Simulation summary

When a surface Ni atom (bonded to 4 Si, and to Cl and Zr of the adsorbate; level with the adsorbate-free surface's top heavy atom; one of 2 alike) beside intact adsorbed ZrCl4 on clean (010)-oriented NiSi surface (Pnma convention, b shorter than a and c) (θ = 0.89 nm⁻²) is calculated with PBEsol ΔSCF on r²SCAN+rVV10 geometries (remark: its lab check passed, but had no case like this; the thin slab distorts; the surface is metastable, as it has a lower form; a bond of the surface opens), the EB(Ni 2p3/2) − EB(substrate Ni 2p3/2) is -0.92 eV.